r2SCAN predicts that an O atom (of a hydroxyl; neighbours Ga at 1.97 Å (which has 5 O), In at 2.15 Å (6 O); H at 0.975 Å; 0.98 Å from the defect) at interstitial H (charge -1; as a hydroxyl; nearest metals Zn at 2.2 Å, Zn at 2.3 Å, Ga at 2.4 Å, In at 2.7 Å and In at 3.0 Å) in amorphous InGaZnO4 (remark: not checked against measurements; a learned potential made the glass; it may ionize in a larger cell; metals trap two of the electrons, and in HSE06 such forms are almost never as stable as charge +1; includes a lasting rearrangement of the glass; without the cell's charged background, about 0.2 eV higher per unit of positive charge; with the core hole its sign may differ) has an initial-state O 1s binding energy relative to the average for oxygen in the defect-free film of 0.87 eV and an initial-state O 1s core-level binding energy shift relative to the same atom in the defect-free structure of 0.30 eV.
r²SCAN+rVV10 gives wurtzite AlN with 16.7% Ca and 16.7% Hf on the cation sublattice ((0001) thin film under +1% biaxial strain, one quasirandom Al32Ca8Hf8N48 supercell) (remark: not checked against measurements) a basal-plane static dielectric constant at fixed strain of 9.80 and an ε33^S (static) of 12.84.
PBE0-D3(BJ)/SMD//B3LYP-D4 with 12 explicit outer waters gives the reaction of [Ir(H2O)6]³⁺ with NO3⁻ in water to give [Ir(NO3)(H2O)5]²⁺ and H2O (ligand, in any protonation state: nitrate) (remark: the same calculation in ωB97M-V/SMD missed its lab check; the method's mean absolute error on like measurements is 2.2 log units) a common logarithm of the equilibrium binding constant at 25 °C of 0.1.
HSE06 ΔSCF on r²SCAN geometries predicts that the nitrogen–silicon complex (N_O–Si_Hf) in baddeleyite-type HfO2 (charge -1, on the O site with 4 Hf at 2.14 to 2.25 Å, atom: Si with 3 O at 1.66 to 1.70 Å and 1 N at 1.76 Å, part of the defect) (remark: such values missed their lab check; the frozen core may make Si's shifts 10 to 20% too large) has a Si 2p core-level binding energy shift relative to substitutional Si on the Hf site in charge state 0 of -0.89 eV.